CuO5Pd4 in Ama2, orthorhombic by r2SCAN+U -> calculated bandgap 0.00 eV